compound & symmetry & theory & formation enthalpy [eV atom⁻¹] \\
\hline
Ca5Au2Te2 & R-3m & r2SCAN+rVV10 & -1.1 \\